DFT results

α-cristobalite SiO2(101) with 4.9 single silanols per nm², band of the O-H stretch of weakly hydrogen-bonded OH bonded to Si (the higher in wavenumber of 2 such; 2 modes per cell) at the reacting site before the step O-H* + Hf(NEt2)4 → O-Hf(NEt2)3* + HNEt2, 1.6 nm² cell
functional: rev-vdW-DF2
remark: such values missed their lab check in r2SCAN+rVV10
intensity-weighted average harmonic wavenumber: 3622 cm⁻¹

cubic yttrium oxide (space group Ia-3), F(O)-Si(Y), charge +2, C1 symmetry, local vibrational mode: the 3rd highest of 4, mainly a stretch of O-Si
functional: HSE06 at r2SCAN's lattice
remark: its lab check passed, but had no case like this
ν_harm: 764 cm⁻¹

HfO2(-111) (monoclinic, hydroxylated, terminal OH 2.3/nm², bridging OH 2.3/nm²), loss peak (mostly the O-H stretch of OH bonded to Hf) in the infrared difference spectrum (after less before, reacting groups only, field normal to the surface, 20 cm-1 line width) of the step O-H* + TiCl4 → O-TiCl3* + HCl, 1.3 nm² cell
functional: r2SCAN+rVV10
remark: such values missed their lab check in r2SCAN+rVV10; the product may have lower forms
ν̃_harm: 3809 cm⁻¹

c-indium oxide, N(O)-Ti(In), charge +3, C1 symmetry, local vibrational mode: the 2nd highest of 2 found about its light atoms, mainly a stretch of Ti-N
functional: HSE06 at r2SCAN's lattice
remark: its lab check passed, but had no case like this; may lie within the host's longitudinal optical band
ν_harm: 648 cm⁻¹

baddeleyite (zirconia), Nb(Zr)-Si(Zr), charge 0, C1 symmetry, local vibrational mode: the highest of 2, mainly a stretch of O-Si
functional: r²SCAN
remark: its lab check passed, but had no case like this
ν_harm: 947 cm⁻¹
harmonic wavenumber for ²⁸Si → ³⁰Si isotopic substitution at the Si atom of the defect: 941 cm⁻¹
harmonic frequency ω with an O atom 1.64 Å away from the defect's Si labeled as ¹⁸O instead of ¹⁶O: 909 cm⁻¹

wurtzite GaN (space group P63mc), B on Ga's site next to interstitial F, charge 0, C1 but nearly Cs symmetry, local vibrational mode: the 2nd highest of 7
functional: r²SCAN
ν_harm: 818 cm⁻¹
harmonic local-mode frequency with boron-10 substituted for the defect's boron-11 atom: 821 cm⁻¹

bare α-Al2O3(0001), band of the symmetric N-C stretch of CH3 bonded to N (mixed with the rock of CH3 bonded to N; the higher in wavenumber of 2 such; one mode per cell) at the reacting site after the step SiMe2(NMe2)2 → SiMe2(NMe2)* + NMe2*, 1.4 nm² cell
functional: GGA-PBEsol
remark: such values missed their lab check in r2SCAN+rVV10; other bonds also changed, which the equation doesn't show; the product may have lower forms
ν̃_harm: 989 cm⁻¹

Cu(111) with no preadsorbed species, band of the C-C stretch of CH bonded to two C and Ru (the lower in wavenumber of 2 such; one mode per cell) at the reacting site after the step RuCp2 → Ru(C5H5)* + C5H5*, 0.9 nm² cell
functional: r2SCAN+rVV10
remark: such values missed their lab check in r2SCAN+rVV10; the product may have lower forms
ν̃_harm: 1118 cm⁻¹
harmonic frequency ω of the deuterated analog (D for H): 1062 cm⁻¹

zinc oxide, Cu(Zn)-N(O), charge -1, C3v symmetry, local vibrational mode: the highest of 2, 2-fold degenerate
functional: r²SCAN
remark: its lab check passed, but had no case like this; may lie within the host's longitudinal optical band
ν_harm: 617 cm⁻¹
harmonic vibrational frequency with the defect's ¹⁴N replaced by ¹⁵N: 601 cm⁻¹

otherwise clean Si0.75Ge0.25(001)-2×1, band of the Si-H stretch of SiH bonded to three Si (one mode per cell) at the reacting site before the step Cl* + H* → HCl(g) (at the two atoms of one dimer (Si-Cl and Si-H)), 2.4 nm² cell
functional: r2SCAN+rVV10
ν̃_harm: 2174 cm⁻¹
anharmonic vibrational frequency in the Morse approximation: 2094 cm⁻¹
harmonic frequency ω of the deuterated analog (D for H): 1564 cm⁻¹

β-Si3N4(0001) (NH2: 6.0 nm⁻², NH: 6.0 nm⁻²), band of the antisymmetric Si-N stretch of N bonded to Hf and two Si (one mode per cell) at the reacting site before the step N-H* + N-HfCl3* → (N)2HfCl2* + HCl (earlier: HfCl4 binds at N-H and loses Cl as HCl), 1.5 nm² cell
functional: r2SCAN+rVV10
remark: such values missed their lab check in r2SCAN+rVV10
ν̃_harm: 1045 cm⁻¹
harmonic frequency ω of the deuterated analog (D for H): 1044 cm⁻¹

sphalerite (zinc sulfide), V(S)-H(i), charge -1, C2v symmetry, local vibrational mode: the 3rd highest of 3, a bend or wag of H across its bonds to Zn and Zn
functional: PBEsol at r2SCAN's lattice
remark: the cell may be too small
vibrational wavenumber in the harmonic approximation using a cell with 64 sites and a single k point: 550 cm⁻¹

4H-silicon carbide, P(Si)-N(i), 4H polytype, charge +1, C1 symmetry, local vibrational mode: the 2nd highest of 4, mainly a stretch of C-P
functional: HSE06 at r2SCAN's lattice
ν_harm: 1036 cm⁻¹

Ir(111), with a quarter layer of O in fcc hollows (2×2), band of the Ir-C stretch of CH2 bonded to C and Ir (one mode per cell) at the reacting site after the step Ru(EtCp)2 → C14H17Ru* + H* (Ru(EtCp)2 dissociates at a C-H bond of an ethyl's CH3), 1.0 nm² cell
functional: rev-vdW-DF2
remark: such values missed their lab check in r2SCAN+rVV10; the product may have lower forms
ν̃_harm: 529 cm⁻¹

beta-gallium oxide (space group C2/m), C(O)-Si(Ga), charge 0, at a 3-fold site of O and a 4-fold site of Ga, C1 symmetry, local vibrational mode: the 2nd highest of 4
functional: RPBE at r2SCAN's lattice
remark: its lab check passed, but had no case like this; may lie within the host's longitudinal optical band
ν_harm: 834 cm⁻¹

C (space group Fd-3m), interstitial C next to interstitial C, charge -1, C1 symmetry, local vibrational mode: the highest of 9 found about its light atoms, mainly a stretch of C-C
functional: PBEsol at r2SCAN's lattice
ν_harm: 1950 cm⁻¹

Cu2O(111) (bare), band of the Cu-O stretch of O bonded to three Cu and Hf (mixed with the antisymmetric Hf-O stretch of O bonded to three Cu and Hf; the lower in wavenumber of 2 such; one mode per cell) at the reacting site after the step HfCl4 → HfCl3* + Cl*, 1.2 nm² cell
functional: GGA-PBEsol
remark: such values missed their lab check in r2SCAN+rVV10; another termination may be more stable; the product may have lower forms
ν̃_harm: 641 cm⁻¹

amorphous InGaZnO4 with 6.9 OH per nm², band of the bend of OH bonded to Ga (one mode per cell) at the reacting site after the step O-H* + O-AlCl2* → (O)2AlCl* + HCl (earlier: AlCl3 monomer binds at O-H and loses Cl as HCl), 1.2 nm² cell
functional: GGA-PBEsol
remark: such values missed their lab check in r2SCAN+rVV10; one small patch, and a learned potential made the glass; other bonds also changed, which the equation doesn't show; the product may have lower forms
ν̃_harm: 825 cm⁻¹

hexagonal lanthanum oxide, Hf(La)-H(i), charge +2, C1 symmetry, local vibrational mode: the 2nd highest of 3 found about its light atoms, a bend or wag of H across its bond to O
functional: RPBE at r2SCAN's lattice
ν_harm: 1066 cm⁻¹

Ru(0001) surface with a (2×2) overlayer of O in hcp hollows at 0.25 ML coverage, band of the symmetric C-H stretch of CH3 bonded to Ru (one mode per cell) at the reacting site after the step Pt(MeCp)Me3 → Pt(MeCp)Me2* + Me*, 1.0 nm² cell
functional: GGA-PBEsol
remark: such values missed their lab check in r2SCAN+rVV10; the product may have lower forms
ν̃_harm: 2915 cm⁻¹

Mo(110) with no preadsorbed species, band of the umbrella of CH3 bonded to Al (one mode per cell) at the reacting site after the step AlHMe2 → AlMe2* + H*, 1.1 nm² cell
functional: r2SCAN+rVV10
remark: such values missed their lab check in r2SCAN+rVV10; the product may have lower forms
ν̃_harm: 1187 cm⁻¹
harmonic frequency ω of the deuterated analog (D for H): 928 cm⁻¹

(111) face of germanium with one hydrogen atom chemisorbed on each outermost atom, band of the symmetric C-H stretch of CH3 bonded to N (6 modes per cell) at the reacting site after the step Ge-H* + Hf(NMe2)4 → Ge-Hf(NMe2)3* + HNMe2, 1.2 nm² cell
functional: rev-vdW-DF2
remark: the product may have lower forms
intensity-weighted average harmonic wavenumber: 2872 cm⁻¹

bixbyite scandium oxide, V(O)-H(i), charge -1, C1 symmetry, local vibrational mode: the 2nd highest of 3
functional: RPBE at r2SCAN's lattice
vibrational wavenumber in the harmonic approximation using a cell with 80 sites and a single k point: 1025 cm⁻¹

gallium arsenide, B(Ga)-V(As), charge +1, Cs symmetry, local vibrational mode: the 2nd highest of 3
functional: r²SCAN
ν_harm: 609 cm⁻¹
vibrational wavenumber in the harmonic approximation using a cell with 64 sites and a single k point: 604 cm⁻¹
harmonic local-mode frequency with boron-10 substituted for the defect's boron-11 atom: 637 cm⁻¹